Relaxed structures from a DFT study of these cases:
- a Si vacancy with added H near the interface of SiO2 on Si(001) (model 2)
- a Si vacancy near the interface of SiO2 on Si(001) (model 2)

They can include metastable forms and reference structures, such as a clean host or a free molecule. Learned potentials proposed many of the starting structures, and made any amorphous part.

A periodic cell (H6O84Si166), relaxed in r2SCAN:
256
Lattice="12.1738 0 0 0 12.1738 0 0.0833 -0.0539 29.9199" pbc="T T T"
H 12.118 8.207 0.075
Si 9.055 6.948 0.192
Si 7.014 10.752 0.56
Si 4.105 5.266 0.675
O 7.847 7.934 0.675
Si 0.925 0.414 0.835
O 8.603 5.572 0.919
H 3.517 1.241 1.144
Si 10.048 3.014 1.109
O 3.879 6.817 1.078
Si 11.151 7.763 1.095
Si 4.903 1.767 1.238
Si 0.012 4.1 1.237
O 2.038 11.434 1.171
Si 10.897 11.649 1.276
O 2.977 9.112 1.914
Si 7.313 8.844 1.954
Si 6.138 0.061 2.237
Si 8.725 4.605 2.239
Si 1.123 2.341 2.319
Si 4.731 3.772 2.38
Si 3.538 7.661 2.436
Si 9.911 1.156 2.505
Si 12.045 6.079 2.473
Si 10.983 9.659 2.482
Si 2.504 10.576 2.485
Si 6.731 4.285 3.549
Si 5.585 8.011 3.531
Si 9.024 9.198 3.645
Si 4.349 11.504 3.65
Si 7.92 0.669 3.664
Si 2.95 3.017 3.695
Si 1.788 6.687 3.718
Si 10.263 5.472 3.832
Si 11.636 1.82 3.9
Si 0.621 10.236 3.856
Si 6.123 6.134 4.918
Si 3.667 1.177 5.002
Si 7.299 2.492 5.014
Si 2.382 4.85 5.068
Si 9.633 7.358 5.068
Si 4.946 9.721 5.053
Si 8.486 11.003 5.052
Si 10.96 3.67 5.176
Si 1.22 8.441 5.19
Si 0.032 12.119 5.169
Si 4.282 5.49 6.327
Si 5.476 1.843 6.376
Si 7.851 6.706 6.43
Si 3.101 9.105 6.433
Si 1.885 0.577 6.452
Si 9.102 3.053 6.452
Si 0.608 4.284 6.505
Si 11.498 7.896 6.455
Si 6.713 10.357 6.455
Si 10.316 11.561 6.456
Si 4.869 3.675 7.742
Si 6.087 0.023 7.767
Si 9.713 1.229 7.816
Si 1.239 2.419 7.802
Si 8.494 4.886 7.802
Si 12.142 6.1 7.844
Si 3.678 7.279 7.772
Si 7.295 8.515 7.822
Si 10.934 9.732 7.811
Si 2.482 10.931 7.81
Si 3.056 3.063 9.149
Si 0.616 10.334 9.144
Si 7.879 0.622 9.165
Si 11.577 1.807 9.162
Si 6.67 4.267 9.157
Si 10.322 5.472 9.187
Si 1.834 6.721 9.151
Si 5.459 7.915 9.17
Si 9.139 9.092 9.186
Si 4.293 11.588 9.162
Si 3.655 1.231 10.525
Si 7.208 2.428 10.544
Si 10.941 3.632 10.519
Si 2.44 4.895 10.509
Si 6.093 6.103 10.527
Si 1.234 8.538 10.54
Si 4.873 9.761 10.522
Si 8.516 10.95 10.482
Si 12.184 12.141 10.525
Si 9.795 7.293 10.589
Si 9.087 2.969 11.825
Si 1.851 0.568 11.881
Si 0.612 4.272 11.861
Si 4.262 5.508 11.891
Si 7.921 6.739 11.882
Si 3.04 9.199 11.893
Si 6.702 10.401 11.852
Si 10.349 11.472 11.855
Si 5.371 1.886 11.998
Si 11.659 7.877 11.991
Si 8.469 4.82 13.117
Si 9.655 1.095 13.165
Si 1.208 2.415 13.15
Si 3.745 7.391 13.189
Si 7.414 8.647 13.222
Si 6 -0.014 13.263
Si 10.998 9.716 13.334
Si 2.428 10.963 13.349
Si 4.682 3.746 13.405
Si 0.168 6.036 13.374
Si 11.527 1.738 14.374
Si 10.286 5.414 14.458
Si 5.586 8.053 14.499
Si 7.847 0.517 14.578
Si 6.688 4.285 14.58
Si 9.181 9.155 14.736
Si 0.595 10.383 14.747
Si 4.248 11.554 14.738
Si 2.708 3.182 14.785
Si 2.157 6.732 14.761
Si 10.924 3.53 15.694
Si 6.341 6.268 15.794
Si 7.381 2.421 15.857
Si 9.435 7.079 15.886
Si 12.129 0.15 15.978
Si 3.59 1.305 15.966
Si 1.19 8.481 16.035
Si 4.874 9.649 16.108
Si 8.494 11.001 16.129
O 7.874 6.672 16.438
Si 0.831 4.187 16.496
Si 3.928 6.194 16.683
O 0.41 5.723 17.008
Si 11.656 7.099 17.033
Si 10.098 0.271 17.204
Si 5.503 2.026 17.174
Si 9.355 2.573 17.162
Si 3.202 8.379 17.322
Si 1.777 0.8 17.359
Si 6.75 10.078 17.537
O 5.279 3.513 17.808
H 2.108 11.812 18.22
O 5.849 1.007 18.399
Si 1.496 2.949 18.358
Si 4.141 4.521 18.375
O 9.165 3.363 18.608
O 11.424 7.423 18.621
O 10.573 9.943 18.664
O 2.905 3.592 18.878
O 3.081 8.607 18.945
Si 5.957 11.694 19.026
Si 10.642 11.475 19.224
O 8.931 7.998 19.297
Si 7.373 8.519 19.329
Si 10.471 8.492 19.369
O 6.361 7.244 19.483
O 0.459 3.093 19.605
O 4.497 11.295 19.615
O 4.768 5.188 19.705
O 12.133 11.765 19.819
Si 8.977 3.129 20.201
O 6.947 11.71 20.309
O 8.144 1.778 20.429
O 9.592 11.699 20.448
Si 5.401 6.423 20.515
Si 2.986 8.363 20.544
H 7.224 9.291 20.579
O 2.378 0.068 20.808
O 11.09 8.723 20.839
O 10.398 2.919 20.918
O 8.214 4.358 20.924
Si 8.23 0.255 20.955
O 4.166 7.352 21.017
O 1.506 7.86 20.956
Si 3.667 11.274 20.997
Si 0.798 0.013 21.144
Si 11.993 2.872 21.07
O 3.192 9.767 21.302
O 0.296 1.452 21.655
Si 0.062 7.955 21.688
O 6.247 5.84 21.777
O 11.665 6.457 21.819
O 0.228 3.974 22.161
Si 7.3 4.686 22.229
O 4.589 11.732 22.234
O 0.609 11.121 22.317
H 8.179 0.175 22.416
O 6.568 3.314 22.709
Si 11.994 5.332 22.914
O 0.133 8.717 23.12
O 8.187 5.181 23.504
Si 12.201 10.277 23.545
Si 4.579 0.005 23.782
O 4.902 1.578 23.795
O 1.087 5.847 23.753
O 10.675 10.766 23.79
O 10.761 5.229 23.933
Si 6.081 2.62 24.094
O 3.117 11.885 24.405
Si 9.363 4.772 24.555
O 9.48 3.163 24.716
O 5.689 11.414 24.656
O 8.182 10.631 24.784
O 7.28 1.826 24.857
O 5.563 6.378 24.949
O 0.924 10.524 24.879
O 5.489 3.777 25.04
O 3.202 5.215 24.993
O 6.277 8.895 24.965
Si 9.699 11.097 25.036
Si 1.622 5.422 25.2
O 9.629 0.536 25.253
Si 6.703 10.398 25.369
Si 8.789 1.908 25.456
Si 4.712 5.106 25.479
Si 2.354 10.982 25.498
O 0.937 3.997 25.616
Si 6.005 7.613 25.89
O 3.261 9.703 25.903
O 9.144 5.479 26.005
O 1.284 6.63 26.229
O 10.29 10.181 26.229
O 2.897 2.487 26.523
O 7.341 7.256 26.725
O 0.433 1.575 26.839
Si 1.361 2.928 26.769
O 4.819 7.912 26.948
O 2.134 11.779 26.885
O 8.748 2.241 27.036
O 6.659 10.54 27.001
O 4.702 5.151 27.098
H 3.6 2.624 27.167
Si 8.249 6.026 27.245
Si 3.699 9.006 27.308
O 12 8.511 27.508
Si 1.074 7.441 27.617
Si 11.111 9.884 27.578
Si 0.886 0.245 27.683
O 7.28 4.811 27.734
O 11.989 11.221 27.855
O 2.402 8.309 27.974
O 5.41 2.917 28.084
Si 5.747 4.511 28.138
O 1.155 3.706 28.155
O 5.493 0.3 28.282
O 4.396 10.068 28.328
Si 5.817 10.872 28.375
O 9.264 0.162 28.511
O 9.126 6.582 28.5
Si 8.859 1.731 28.55
O 0.888 6.286 28.756
O 9.988 9.797 28.77
Si 5.847 1.683 29.056
O 1.264 0.742 29.182
O 7.44 1.836 29.312
Si 1.298 4.797 29.317
O 9.864 2.653 29.417
O 5.473 5.138 29.595
Si 9.377 11.102 29.599
O 2.866 4.75 29.778

A periodic cell (H6O84Si166, charge +1, net moment 1 μB), relaxed in r2SCAN:
256
Lattice="12.1738 0 0 0 12.1738 0 0.0833 -0.0539 29.9199" pbc="T T T"
H 12.111 8.166 0.069
Si 9.047 6.928 0.204
Si 7.023 10.731 0.554
Si 4.11 5.236 0.654
O 7.836 7.914 0.673
Si 0.916 0.403 0.844
O 8.588 5.555 0.935
H 3.508 1.214 1.135
Si 10.055 2.998 1.113
O 3.87 6.785 1.063
Si 11.143 7.74 1.094
Si 4.895 1.74 1.223
Si 0.02 4.085 1.222
O 2.027 11.413 1.156
Si 10.895 11.633 1.284
Si 7.304 8.824 1.949
O 2.969 9.084 1.896
Si 6.134 0.037 2.223
Si 8.72 4.579 2.244
Si 1.116 2.326 2.323
Si 4.726 3.745 2.367
Si 3.529 7.633 2.416
Si 9.905 1.139 2.506
Si 12.037 6.054 2.469
Si 10.974 9.636 2.477
Si 2.497 10.549 2.463
Si 6.72 4.249 3.549
Si 5.572 7.983 3.517
Si 9.015 9.169 3.637
Si 4.339 11.479 3.627
Si 7.911 0.644 3.655
Si 2.949 2.994 3.689
Si 1.78 6.661 3.707
Si 10.259 5.448 3.835
Si 0.617 10.207 3.839
Si 11.629 1.801 3.9
Si 6.108 6.106 4.906
Si 3.659 1.146 4.988
Si 7.281 2.453 5.015
Si 4.923 9.695 5.03
Si 8.473 10.974 5.037
Si 2.372 4.824 5.059
Si 9.62 7.335 5.065
Si 0.029 12.089 5.149
Si 10.945 3.643 5.179
Si 1.206 8.414 5.175
Si 4.269 5.46 6.32
Si 1.879 0.544 6.435
Si 5.46 1.795 6.382
Si 9.083 3.019 6.448
Si 7.831 6.682 6.42
Si 11.489 7.872 6.448
Si 3.086 9.074 6.415
Si 6.687 10.334 6.426
Si 10.316 11.519 6.428
Si 0.598 4.256 6.497
Si 4.854 3.638 7.732
Si 9.708 1.177 7.782
Si 1.226 2.381 7.783
Si 8.467 4.857 7.789
Si 12.122 6.072 7.833
Si 3.657 7.251 7.758
Si 7.258 8.505 7.792
Si 10.925 9.708 7.807
Si 2.467 10.897 7.794
Si 6.059 12.141 7.781
Si 7.889 0.557 9.134
Si 11.561 1.763 9.132
Si 3.043 3.014 9.131
Si 1.814 6.693 9.136
Si 9.096 9.085 9.144
Si 0.622 10.304 9.143
Si 6.647 4.239 9.151
Si 10.294 5.446 9.166
Si 5.433 7.896 9.152
Si 4.26 11.503 9.183
Si 3.647 1.18 10.511
Si 7.259 2.382 10.485
Si 10.915 3.586 10.475
Si 2.418 4.851 10.474
Si 6.056 6.094 10.507
Si 9.714 7.287 10.524
Si 1.213 8.5 10.543
Si 8.503 10.914 10.497
Si 12.168 12.116 10.52
Si 4.813 9.672 10.585
Si 9.089 2.949 11.824
Si 0.571 4.254 11.794
Si 1.861 0.501 11.886
Si 5.456 1.753 11.897
Si 4.225 5.475 11.856
Si 7.876 6.719 11.863
Si 11.545 7.907 11.884
Si 6.677 10.333 11.853
Si 10.344 11.467 11.869
Si 2.99 9.036 12.007
Si 1.184 2.421 13.119
Si 8.444 4.812 13.093
Si 9.685 1.103 13.184
Si 4.91 3.693 13.213
Si 12.118 6.051 13.188
Si 7.329 8.583 13.241
Si 10.965 9.697 13.329
Si 6.03 12.098 13.277
Si 3.579 7.15 13.387
Si 2.407 10.889 13.384
Si 3.134 2.761 14.329
Si 11.556 1.754 14.431
Si 10.22 5.429 14.427
Si 5.508 7.927 14.548
Si 7.876 0.491 14.594
Si 6.736 4.274 14.593
Si 1.673 6.422 14.743
Si 9.13 9.163 14.719
Si 4.272 11.447 14.738
Si 0.58 10.292 14.786
Si 11.019 3.633 15.688
Si 7.454 2.421 15.838
Si 6.425 6.243 15.883
Si 9.444 7.122 15.876
Si 12.144 0.12 15.998
Si 3.703 1.247 15.978
Si 1.124 8.334 16.085
Si 4.889 9.571 16.145
Si 8.521 10.995 16.173
Si 0.8 4.715 16.477
O 7.939 6.665 16.486
Si 9.419 2.658 17.149
Si 4.38 6.188 17.064
Si 10.124 0.327 17.247
Si 5.625 1.989 17.197
Si 11.453 7.255 17.227
Si 1.767 0.979 17.277
Si 3.225 8.27 17.313
O 12.204 5.818 17.443
Si 6.779 9.987 17.554
O 5.386 3.394 17.973
Si 1.53 3.187 18.173
H 2.148 -0.01 18.313
O 5.939 0.89 18.338
O 9.103 3.458 18.563
Si 4.319 4.438 18.594
O 11.143 7.675 18.756
O 2.937 3.638 18.865
O 3.037 8.525 18.923
O 10.244 10.127 18.887
Si 6.05 11.613 19.037
O 0.388 3.323 19.333
Si 10.622 11.642 19.347
O 6.302 7.112 19.518
Si 7.18 8.496 19.464
Si 10.271 8.698 19.628
O 4.603 11.24 19.657
O 8.754 8.16 19.755
O 12.173 11.753 19.838
O 4.885 4.936 20.021
Si 8.959 3.222 20.167
O 7.121 11.694 20.251
O 8.037 1.926 20.415
Si 2.959 8.298 20.532
Si 5.403 6.334 20.646
H 6.675 9.283 20.609
O 9.711 12.064 20.622
O 2.454 0.011 20.772
O 10.418 2.899 20.765
Si 12.019 3.028 20.837
O 1.454 7.86 20.929
Si 8.225 0.43 20.995
O 8.29 4.468 20.959
O 4.097 7.235 21.003
O 11.092 8.941 20.989
Si 3.721 11.207 21.009
Si 0.877 0.122 21.104
O 3.222 9.7 21.272
O 0.502 1.661 21.372
Si 0.074 8.096 21.754
O 0.188 4.172 21.905
O 6.321 5.927 21.919
O 11.57 6.657 21.964
Si 7.381 4.747 22.291
O 4.616 11.636 22.27
H 8.051 0.366 22.447
O 0.618 11.425 22.417
O 6.659 3.357 22.724
Si 11.999 5.404 22.872
O 0.335 8.912 23.125
O 8.273 5.211 23.563
Si 0.097 10.45 23.578
O 4.991 1.564 23.697
O 1.14 5.819 23.693
Si 4.637 0 23.791
O 10.709 10.801 23.807
O 10.845 5.158 23.953
Si 6.128 2.627 24.075
O 3.185 11.955 24.461
Si 9.442 4.757 24.6
O 5.739 11.42 24.682
O 9.519 3.148 24.755
O 8.218 10.615 24.783
O 7.307 1.832 24.864
O 5.597 6.351 24.936
O 6.313 8.881 24.948
O 0.953 10.682 24.936
O 5.479 3.75 25.02
O 3.221 5.23 24.99
Si 9.726 11.097 25.055
Si 1.635 5.407 25.163
O 9.642 0.53 25.296
Si 6.742 10.378 25.372
Si 8.805 1.903 25.484
Si 4.729 5.092 25.47
Si 2.411 11.052 25.547
O 0.958 3.977 25.575
Si 6.039 7.594 25.867
O 3.281 9.733 25.903
O 9.228 5.468 26.048
O 1.261 6.609 26.191
O 10.318 10.173 26.238
O 2.924 2.525 26.489
Si 1.377 2.922 26.739
O 7.375 7.234 26.705
O 0.463 1.559 26.822
O 4.842 7.902 26.91
O 6.694 10.504 27.006
O 2.212 11.813 26.959
O 8.735 2.235 27.061
O 4.731 5.134 27.089
H 3.604 2.563 27.169
Si 8.28 6.013 27.249
Si 3.723 8.992 27.285
O 12.024 8.497 27.505
Si 1.091 7.419 27.586
Si 11.145 9.874 27.581
Si 0.911 0.248 27.698
O 7.306 4.798 27.728
O 2.428 8.276 27.932
O 12.035 11.205 27.857
O 5.446 2.894 28.074
O 1.147 3.697 28.125
Si 5.772 4.491 28.127
O 5.517 0.273 28.273
O 4.422 10.034 28.326
Si 5.838 10.844 28.369
O 9.28 0.145 28.514
O 9.135 6.572 28.517
Si 8.863 1.711 28.566
O 0.914 6.271 28.737
O 10.023 9.785 28.776
Si 5.862 1.657 29.049
O 1.239 0.769 29.203
O 7.451 1.799 29.344
Si 1.307 4.778 29.291
O 9.87 2.637 29.426
O 5.486 5.11 29.588
Si 9.392 11.082 29.596
O 2.874 4.709 29.759

A periodic cell (H6O84Si166, charge +2), relaxed in r2SCAN:
256
Lattice="12.1738 0 0 0 12.1738 0 0.0833 -0.0539 29.9199" pbc="T T T"
H 12.133 8.178 0.071
Si 9.057 6.929 0.191
Si 7.027 10.736 0.549
Si 4.121 5.245 0.655
O 7.853 7.919 0.672
Si 0.931 0.403 0.838
O 8.601 5.561 0.934
H 3.523 1.217 1.148
Si 10.065 2.999 1.105
O 3.899 6.795 1.069
Si 11.156 7.741 1.083
Si 4.91 1.746 1.222
Si 0.029 4.083 1.215
O 2.044 11.417 1.163
Si 10.906 11.635 1.276
Si 7.318 8.829 1.943
O 2.987 9.087 1.906
Si 6.149 0.042 2.222
Si 8.733 4.582 2.238
Si 1.13 2.326 2.317
Si 4.74 3.75 2.366
Si 3.549 7.636 2.42
Si 9.919 1.14 2.502
Si 12.051 6.055 2.46
Si 10.987 9.636 2.47
Si 2.513 10.552 2.466
Si 6.735 4.252 3.545
Si 5.593 7.985 3.521
Si 9.031 9.171 3.636
Si 4.36 11.48 3.631
Si 7.928 0.644 3.655
Si 2.964 2.994 3.685
Si 1.794 6.657 3.702
Si 10.275 5.448 3.829
Si 0.629 10.207 3.837
Si 11.646 1.8 3.895
Si 6.127 6.105 4.907
Si 3.674 1.145 4.987
Si 7.299 2.456 5.011
Si 4.948 9.694 5.035
Si 8.493 10.975 5.038
Si 2.389 4.821 5.057
Si 9.638 7.336 5.06
Si 0.044 12.088 5.146
Si 10.963 3.644 5.172
Si 1.223 8.41 5.17
Si 4.288 5.459 6.317
Si 1.896 0.541 6.435
Si 5.48 1.797 6.377
Si 9.104 3.02 6.443
Si 7.852 6.68 6.419
Si 11.506 7.868 6.444
Si 3.102 9.07 6.41
Si 6.714 10.33 6.435
Si 10.336 11.519 6.431
Si 0.616 4.252 6.494
Si 4.871 3.635 7.729
Si 9.73 1.183 7.782
Si 1.244 2.377 7.782
Si 8.49 4.856 7.787
Si 12.142 6.068 7.829
Si 3.675 7.247 7.756
Si 7.293 8.496 7.804
Si 10.945 9.704 7.805
Si 2.481 10.889 7.791
Si 6.08 12.143 7.776
Si 7.913 0.557 9.129
Si 11.585 1.761 9.139
Si 3.061 3.011 9.13
Si 6.67 4.233 9.149
Si 1.831 6.688 9.135
Si 5.452 7.893 9.149
Si 0.634 10.295 9.143
Si 10.319 5.44 9.169
Si 9.135 9.069 9.164
Si 4.278 11.505 9.168
Si 3.657 1.17 10.504
Si 7.277 2.377 10.484
Si 10.938 3.588 10.482
Si 2.438 4.849 10.473
Si 6.082 6.09 10.501
Si 1.226 8.492 10.542
Si 8.523 10.91 10.49
Si 12.178 12.105 10.521
Si 9.767 7.263 10.553
Si 4.838 9.676 10.57
Si 9.118 2.938 11.826
Si 0.606 4.242 11.819
Si 6.695 10.338 11.844
Si 1.871 0.484 11.878
Si 5.468 1.741 11.888
Si 4.246 5.471 11.854
Si 7.904 6.718 11.863
Si 11.611 7.865 11.95
Si 10.356 11.445 11.871
Si 3.001 9.064 11.977
Si 1.199 2.395 13.118
Si 8.48 4.809 13.082
Si 9.694 1.084 13.183
Si 4.914 3.674 13.199
Si 7.362 8.592 13.229
Si 0.046 6.003 13.283
Si 3.635 7.203 13.332
Si 10.964 9.672 13.34
Si 6.036 12.093 13.274
Si 2.403 10.882 13.384
Si 3.133 2.758 14.341
Si 11.571 1.726 14.431
Si 10.248 5.432 14.46
Si 5.521 7.98 14.514
Si 7.882 0.484 14.591
Si 6.751 4.248 14.559
Si 9.126 9.145 14.742
Si 4.266 11.444 14.727
Si 0.568 10.272 14.784
Si 1.909 6.391 14.932
Si 10.969 3.587 15.677
Si 7.443 2.407 15.838
Si 6.322 6.215 15.79
Si 9.361 7.088 15.909
Si 12.128 0.087 16.003
Si 3.685 1.228 15.981
Si 1.074 8.328 16.111
Si 4.86 9.579 16.14
Si 8.501 10.989 16.175
O 7.826 6.625 16.455
Si 0.724 4.595 16.586
Si 4.001 6.118 16.805
Si 5.594 2.01 17.184
Si 9.398 2.618 17.169
Si 11.39 7.21 17.249
Si 10.109 0.299 17.253
Si 1.76 0.895 17.292
Si 3.151 8.315 17.325
O 12.166 5.779 17.456
Si 6.738 10.035 17.554
O 5.325 3.474 17.837
Si 1.494 3.064 18.253
H 2.163 12.042 18.282
O 5.913 0.978 18.385
Si 4.199 4.448 18.477
O 9.124 3.425 18.581
O 11.107 7.63 18.779
O 2.923 3.533 18.872
O 3.078 8.559 18.936
O 10.285 10.105 18.873
Si 6.016 11.673 19.036
O 0.38 3.197 19.427
Si 10.622 11.623 19.351
O 6.256 7.168 19.464
Si 7.144 8.544 19.46
Si 10.251 8.686 19.637
O 4.569 11.294 19.646
O 8.717 8.194 19.735
O 4.793 5.05 19.84
O 12.169 11.772 19.836
Si 8.947 3.204 20.188
O 7.102 11.694 20.237
O 8.028 1.905 20.421
Si 2.953 8.34 20.548
Si 5.359 6.369 20.58
H 6.644 9.309 20.62
O 9.693 12.027 20.616
O 2.433 0.052 20.789
O 10.387 2.891 20.831
Si 11.987 2.963 20.938
O 8.257 4.456 20.938
O 1.439 7.918 20.915
Si 8.213 0.408 20.999
O 4.08 7.27 21.018
O 11.055 8.917 21.006
Si 3.709 11.253 21.015
Si 0.855 0.087 21.139
O 3.223 9.742 21.279
O 0.418 1.588 21.507
O 6.26 5.884 21.833
Si 12.227 8.075 21.753
O 11.598 6.606 21.895
O 0.192 4.12 21.971
Si 7.337 4.736 22.262
O 4.624 11.682 22.26
H 8.039 0.333 22.449
O 0.633 11.296 22.386
O 6.625 3.346 22.71
Si 11.987 5.395 22.877
O 0.274 8.838 23.16
O 8.224 5.223 23.531
Si 0.078 10.391 23.589
O 4.955 1.58 23.732
O 1.112 5.837 23.705
Si 4.622 0.011 23.796
O 10.701 10.798 23.803
O 10.797 5.197 23.926
Si 6.109 2.634 24.08
O 3.163 11.93 24.436
Si 9.399 4.777 24.571
O 9.49 3.168 24.724
O 5.727 11.43 24.681
O 8.209 10.627 24.784
O 7.293 1.837 24.86
O 5.58 6.37 24.937
O 0.943 10.643 24.936
O 5.485 3.774 25.021
O 3.21 5.231 24.978
O 6.298 8.894 24.952
Si 9.718 11.108 25.049
Si 1.626 5.418 25.167
O 9.638 0.545 25.27
Si 6.732 10.39 25.372
Si 8.797 1.916 25.466
Si 4.717 5.106 25.468
Si 2.4 11.037 25.538
O 0.941 3.991 25.579
Si 6.025 7.608 25.873
O 3.278 9.73 25.909
O 9.193 5.484 26.02
O 1.268 6.621 26.198
O 10.313 10.193 26.238
O 2.917 2.527 26.453
Si 1.376 2.927 26.731
O 7.361 7.25 26.711
O 0.455 1.569 26.829
O 4.835 7.908 26.925
O 2.201 11.818 26.939
O 8.749 2.244 27.046
O 6.687 10.516 27.007
H 3.598 2.538 27.133
O 4.713 5.141 27.088
Si 8.265 6.022 27.238
Si 3.716 8.998 27.296
O 12.017 8.503 27.503
Si 1.087 7.428 27.591
Si 11.142 9.882 27.577
Si 0.91 0.253 27.693
O 7.295 4.804 27.716
O 2.419 8.287 27.948
O 12.033 11.211 27.861
O 5.437 2.898 28.067
O 1.18 3.698 28.125
Si 5.763 4.496 28.117
O 5.509 0.28 28.278
O 4.416 10.043 28.335
Si 5.83 10.852 28.367
O 9.284 0.152 28.51
O 9.132 6.569 28.506
Si 8.868 1.72 28.551
O 0.907 6.274 28.738
O 10.021 9.79 28.775
Si 5.865 1.667 29.041
O 1.256 0.765 29.198
O 7.454 1.81 29.326
Si 1.315 4.785 29.286
O 9.875 2.64 29.421
O 5.489 5.109 29.584
Si 9.394 11.089 29.589
O 2.874 4.729 29.777
